First-principles data

ReMoS$_2$Se$_2$ in P$\bar{6}$m2
functional: PBE+D3(BJ)
ΔE$_f$: -0.55 eV/atom

Ca2TiSiO6 in P4/mmm
functional: PW91
electron band mass: 0.98 m0